wz-CoO(0001) with 5.7 bridging OH nm⁻², as a model of the native oxide on cobalt, MoCl5 adsorbed on a full inhibitor layer of aniline (bound by aniline + OH* → C6H6N* + H2O; 3.6 per nm²), in-plane cell area 1.40 nm² by transition-state theory on HSE06-D3(BJ)//r2SCAN+rVV10 (remark: not checked against measurements; it binds more strongly between the inhibitors; the adsorbed precursor is ionized, so this holds only at about one per cell; with estimated vibrations) → Arrhenius E_des for intact molecular desorption at 400 °C 1.79 eV, common logarithm of k_des in s⁻¹ for the molecularly adsorbed species leaving intact at 250 °C -1.0, common logarithm of k_des in s⁻¹ for the molecularly adsorbed species leaving intact at 400 °C 2.9, common logarithm of k_des in s⁻¹ for the molecularly adsorbed species leaving intact at 550 °C 5.3
Sb on Ga's site in free-standing monolayer GaS by r2SCAN+rVV10 (remark: a lower bound, as the guest's own compounds aren't counted; not checked against measurements) → E_f(q = 0), Ga-rich, μ_Sb = μ(solid Sb) 2.96 eV, E_f(q = 0), S-rich, μ_Sb = μ(solid Sb) 1.50 eV
amorphous In-Ga-Zn oxide (In:Ga:Zn = 1:4:1), Ga atom (neighbours O at 1.80, 1.83, 1.98 and 2.23 Å; nearest metal Zn at 2.62 Å; 1.98 Å from the defect) at an O vacancy (charge +1; the missing O was bonded to 1 Ga and 2 Zn; nearest metals Zn at 1.6 Å, Ga at 2.0 Å, Zn at 2.2 Å, Ga at 3.2 Å and In at 3.6 Å) by LAK on r2SCAN geometries (remark: a learned potential made the glass; this form is never the stable one in HSE06) → spin-up minus spin-down s-electron count in the atomic PAW sphere 0.044 electrons, p spin population ρp inside the atom's PAW sphere 0.073 electrons, d contribution to the atomic spin moment inside the PAW sphere 0.014 electrons
Pca2₁ Hf0.5Zr0.5O2 with 6.25% Y on cation sites, compensated by vacancies on 1.56% of O sites, (111) layer under equibiaxial strain of +2%, one Hf15Zr15Y2O63 special quasi-random cell, domain-wall-free switching through Pbcm with oxygen displaced across the cation layers by DFT (LDA) (remark: the same calculation in r2SCAN+rVV10 missed its lab check; real films switch at far lower fields) → ideal coercive field from the steepest point of the switching energy profile, forward 20.0 MV/cm, intrinsic Ec from the steepest slope of the path (backward) 18.5 MV/cm
gallium nitride, Ge on the Ga site neighboring a Ga vacancy, charge -1, spin 1/2, about Cs symmetry, nucleus: Ga with 4 N at 1.92 to 1.97 Å, 1.92 Å from the atom with the most spin by PBEsol on HSE06 geometries → ⁶⁹Ga quadrupole coupling constant 13.0 MHz, site spin magnetisation (Voronoi-cell integration) 0.000 electrons
GeH4 on the clean Ti-terminated TiN(111) surface, coverage 1.08 per nm², reacted: split into GeH (on Ti) and 3 × H (on Ti), 3 Ge-H bonds opened by rev-vdW-DF2 (remark: the same calculation in r2SCAN+rVV10 missed its lab check) → reactive adsorption energy relative to the gas-phase molecule (negative = exothermic) -6.17 eV
amorphous In-Zn oxide (In:Zn = 5:1), O atom (bonded to 3 In and 1 Zn; 2.52 Å from the defect) at an O vacancy (charge 0; the missing O was bonded to 4 In; nearest metals In at 2.0 Å, In at 2.1 Å, In at 2.3 Å, In at 2.4 Å and In at 3.5 Å) by DFT (r2SCAN) (remark: such values missed their lab check; a learned potential made the glass; it may ionize in a larger cell) → ¹⁷O C_Q 2.13 MHz, asymmetry parameter η of the electric field gradient tensor 0.40
the aqueous cleavage of the Si-N bond of Si(OH)F2-NHSiH3 (a cluster model of silicon nitride) by F⁻, 3 further explicit waters, etchant at 1 mol/L, associative path by ωB97M-V/SMD//B3LYP-D4 (remark: this method missed its lab check; ωB97M-V's Si-N barriers are far below those from measured etch rates) → overall free-energy barrier ΔG‡ (25 °C, largest climb from the reactants or any earlier minimum, even an off-pathway one) 59.3 kJ mol⁻¹, base-10 logarithm of the per-bond Eyring rate in s⁻¹ at 25 °C and an etchant concentration of 1 mol L⁻¹ 2.4, log10 k_Eyring (second order, per bond, k in L mol⁻¹ s⁻¹, dilute limit, 25 °C) 5.3
cyclo[C(CHCH2)CCCHCH]* → cyclo[C(CHCH)CCCHCH]* + H* on Ru(10-15) by rev-vdW-DF2 (remark: this method missed its lab check) → energy barrier for the surface reaction from the adsorbed initial state 0.55 eV
aluminum nitride, Li interstitial migration, path: the lowest for long-range travel along one line, charge +1 by DFT (r2SCAN) (remark: not checked against measurements) → ΔP_min, lowest principal value of the transition-state elastic dipole tensor less the orientational average of the ground-state one (P > 0 for expansion) -1.6 eV, intermediate principal value of the saddle-point elastic dipole tensor relative to the orientation-averaged ground state (positive = expansive) 4.6 eV, highest principal value of the activation elastic dipole tensor (saddle point minus orientation-averaged ground state, positive for expansion) 4.6 eV
one O dopant at a first-layer Ti lattice site of the Ti(0001) slab, O displaced from the lattice site after relaxation by BEEF-vdW on rescaled rev-vdW-DF2 geometries (remark: the same calculation in rev-vdW-DF2 missed its lab check on pure metals; magnetic, but relaxed without spin; metastable, as the impurity lies lower away from the site) → substitution energy of O for Ti (O referenced to gas-phase H2O minus H2, Ti to solid Ti) -2.18 eV, segregation energy ΔE_seg referenced to a like site 4.5 Å beneath the surface (negative values favour this site) -1.14 eV
free-standing Hf0.5Zr0.5O2 slab (parent phase: monoclinic P21/c, orientation: (111), cation layers: 8), bare, with alternating planes of hafnium and zirconium by r2SCAN+rVV10 (remark: not checked against measurements; the k-mesh can miss a band edge) → E_vac − E_CBM(bulk) averaged over both faces 3.04 eV
free pair of neutral scandium and bromine atoms, lowest state identified, atoms colliding head-on, vs. initial relative kinetic energy by scalar-relativistic r2SCAN (remark: not checked against measurements) → classical turning point at 1 eV 1.789 Å, classical turning point at 3 eV 1.720 Å, classical turning point at 10 eV 1.565 Å, classical turning point at 30 eV 1.345 Å, classical turning point at 100 eV 1.050 Å, classical turning point at 300 eV 0.793 Å
carbon [Fd-3m, no. 227], three-layer twin on (111), for the two interfaces together by HSE06 on r2SCAN geometries (remark: not checked against measurements) → planar fault energy 269 mJ/m²
tantalum phosphide [I41md, no. 109], free-standing (112) nanofilm (thickness 0.43 nm), 4 atomic layers thick, inequivalent surfaces, Ta termination on top, current in the [1-10] direction at 300 K by PBEsol on rescaled r2SCAN geometries (remark: not checked against measurements; very sensitive to the Fermi level) → G_ball/W 0.347 G₀/nm, ballistic electrical conductance divided by cross-section area 0.0622 ×10¹⁵ S/m², ballistic conductance per unit area relative to bulk 1.15, electrical conductivity normalized to the bulk value for the same constant relaxation time 0.519
beta-tungsten monoboride, lattice parameters ordered b > a > c by RPBE → lattice parameter a 3.193 Å, unit-cell parameter b 8.540 Å, c-axis lattice parameter 3.117 Å; vs observed: a = 3.19 Å (oC8, on the paper's own axes)
bare W(110), Hf atom (in C10H9ClHf; bonded to 10 C and Cl, and to 3 W of the surface) of reacted HfCp2Cl2 (split into C10H9ClHf (on W), H (on W) and Cl (on W)), coverage 0.88 per nm² by RPBE ΔSCF on r2SCAN+rVV10 geometries (remark: not checked against measurements; other products may be lower; less sure for a transition metal in a compound) → core-level Hf 4f7/2 binding-energy shift (relative to Hf bonded to 2 Cl and 10 C in gaseous HfCp2Cl2, after adding the adsorbate-free surface's work function) -1.89 eV
gas-phase dissociative ionization e⁻ + GeMe(CF3) → Ge(CF3) + CH3⁺ + 2 e⁻ by CCSD(T)//ωB97X-D3(BJ) (remark: not checked against measurements) → minimum energy thermochemically required for the reaction at 0 K 12.64 eV
arsenic triselenide [C2/m, no. 12], interstitial B by hybrid DFT (HSE06) (remark: a charge may not be stable; a lower state may be missing; this method missed its lab check) → most positive thermodynamically stable charge state 3 e, lowest thermodynamically stable charge state -3 e
monoclinic hafnium oxide, native Hf interstitial, charge +2, atom: Hf with 7 O at 2.05 to 2.26 Å, 4.2 Å from the defect by r2SCAN ΔSCF (remark: such values missed their lab check, which had only other elements; the frozen core may make Hf's shifts 10 to 20% too large; less sure, as charge may have moved towards the hole) → Hf 4f core-level shift relative to the perfect crystal 0.33 eV, core-hole screening component of the hafnium 4f XPS chemical shift vs. the defect-free crystal -0.20 eV
gaseous PCl2(NEtMe), name: dichloro(ethylmethylamino)phosphine by ωB97M-V//ωB97X-D3(BJ) (remark: not checked against measurements; the ion is at best metastable) → adiabatic IE 8.54 eV
an adlayer of NH2 on Mo/Si-terminated tetragonal MoSi2(110), 1.25 nm² cell by r2SCAN+rVV10//rev-vdW-DF2 (remark: not checked against measurements; the surface itself rearranges; at best metastable in rev-vdW-DF2) → ΔEf per adsorbate at 15.2 nm^-2 vs. NH3(g) and H2(g), mean 0.06 eV
gas-phase reaction GaMe → Ga + Me by a collision-limit estimate on ωB97M-V//PBE0-D3(BJ) (remark: not checked against measurements) → maximum possible log10 k∞ at 200 °C, k∞ in s⁻¹ -13.0, maximum possible log10 k∞ at 300 °C, k∞ in s⁻¹ -7.9, maximum possible log10 k∞ at 400 °C, k∞ in s⁻¹ -4.4
gas-phase dissociative electron attachment e⁻ + AlH(NMe2)2 → Al(NMe2)2 + H⁻ by PBE0-D3(BJ)//ωB97X-D3(BJ) (remark: not checked against measurements) → minimum energy thermochemically required for the reaction at 0 K 2.92 eV